Computed values

Formula & Space group & Case & Functional & Remark & Result & lab value \\
\hline
beta-Si3N4 & P63/m & (0001) surface, 7.3 Å film & PET-OMAD-S (machine-learned potential) & - & surface energy per unit area 2.83 J/m^2 & Si3N4 (phase not stated): mean surface energy 1.8 J/m² (clean powder surface) \\
O4TiV & Cmmm & - & LDA & - & net spin moment 0.17 Bohr magnetons per atom & - \\
N3NbTa2 & P-62m & (10-10) surface plane, film 9.0 angstroms in thickness & PBE & - & DOS within ~0.2 eV of EF 0.490 states/eV per atom & - \\
SSe5Sn3 & - & Cl-for-Se substitution (site 4 of 5) in a sheet, on 1 of 15 sublattice sites & PET-OMat-S (machine-learned potential) & - & substitution energy E_sub -1.13 eV & - \\
Ni3RuSi8 & Pm-3m & neutral Ni vacancy defect, pure-element reservoirs, 24-atom supercell & rSCAN & doubtful: it includes the strain energy of another functional's geometry & formation energy 2.41 eV & - \\
SbPO4 & - & sheet & HSE06@PBE & - & calculated electronic band gap 5.95 eV & - \\
ordered Sn0.5Ge0.5O2 & P-3m1 & - & MS2 & - & calculated maximum gap around the Fermi energy 1.739 eV; calculated HOMO-LUMO gap 1.739 eV & - \\
Ag3Zn & Pm-3m & (111) surface, 11.5 Å film & PBE & - & DOS within ~0.2 eV of EF 0.307 states/eV per atom & - \\